Computed values

Crystal	Space group	Functional	Remark	Excess enthalpy over a mechanical mixture of I41/a CaWO4 and I41/a ZnWO4 [meV atom⁻¹]
CaZnW2O8	I-4	PET-OMat-S (machine-learned potential)	doubtful: the cell and its end members may not have kept one structure	37.44